gaseous AuO, name: gold monoxide by ωB97M-V without VV10//ωB97X-D3(BJ) (remark: not checked against measurements) -> mean electronic polarisability at zero frequency 5.32 Å^3
gaseous BiF3, name: bismuth trifluoride by ωB97M-V without VV10//ωB97X-D3(BJ) (remark: not checked against measurements) -> mean electronic polarisability at zero frequency 5.77 Å^3